PET-OMAD-S (machine-learned potential) predicts that TaNbAsBi (No. 44) has a ΔEf of -0.12 eV/atom. DFT (r2SCAN) predicts that W2SiGe3 (No. 38) (remark: doubtful: it includes the strain energy of another functional's geometry) has a ΔEf of 0.04 eV/atom. DFT (LDA) gives In3Au3Co2 (No. 156) a density of states within about 0.2 eV of the Fermi energy of 0.522 states/eV per atom, a degree of spin polarisation around EF of -20.65 % and a largest local spin magnetic moment μ_spin of 1.558 Bohr magnetons. GFN1-xTB (tight binding) predicts that MoSeS (molybdenum sulfoselenide) (No. 187) (remark: doubtful: it relaxed to a cell whose proportions differ from the given one's by over 8%) has an average electron effective mass of 1.37 mₑ. rigid-ion Morse (force field) gives cubic perovskite BaGeO3 (Pm-3m) (at 4 GPa) a V/N of 11.8 Å^3/atom. LDA (VWN) predicts that TaNb3C2N2 (I4/mmm) has a calculated band-gap energy of 0.00 eV. PET-OMAD-S (machine-learned potential) gives Sc3InAl2N6 (P3m1) (at 8 GPa) (remark: without LO-TO splitting) an ω_max(Γ) of 716 cm^-1. DFT-PBEsol gives Ga2CS (No. 160) (uniaxially strained by -1% along [0001]) a cell parameter a of 3.509 Å, a lattice parameter c of 18.17 Å, a theoretical density of 4.718 g/cc, a mean nearest-neighbor separation of 2.083 Å, a minimum first-shell distance around C of 1.964 Å and a longest C bond length in the first coordination shell of 2.055 Å. r2SCAN+rVV10 predicts that Pb2CdMgO4 (No. 107) (biaxially strained by -0.8% in the (001) plane) has a directionally averaged hole effective mass (harmonic mean) of 1.136 mₑ, a total energy per atom referenced to zero strain of 1.102 meV per atom and a mean in-plane stress (negative in compression) of -1.265 GPa. PBE+U predicts that Pb2V3O9 (No. 9) has a largest local spin magnetic moment μ_spin of 1.030 Bohr magnetons. PET-OMat-S (machine-learned potential) gives Al3Mo5 (No. 140) (remark: without LO-TO splitting) an ω_max(Γ) of 536 cm^-1. EAM (force field) predicts that TiMo (Cmmm) (+3.6% shear strain between [100] and [010]) (remark: doubtful: it relaxed to a cell whose proportions differ from the given one's by over 8%) has a total energy per atom referenced to zero strain of 6.247 meV per atom and a shear stress σs of 3.374 GPa. DFT-PBEsol predicts that Ru3Sr2BaO9 (No. 123) (remark: doubtful) has a magnetic moment of 0.33 μB per atom. DFT-PBEsol predicts that WTeO6 (No. 99) (remark: without LO-TO splitting) has an ω_max(Γ) of 991 cm^-1. hybrid DFT (HSE06) gives Ge3Si3N8 (No. 174) (biaxially strained by -1.2% in the (0001) plane) a calculated band-gap energy of 4.91 eV. PET-MAD-S 1.6 (machine-learned potential) predicts that TiWO4 (No. 14) has a V/N of 10.9 Å^3/atom.